Computed values

We ran DFT-PBE on the trigonal AlBN2(11-20) surface (P3m1) (7.1 Å thick) and found that its electron affinity is 2.86 eV.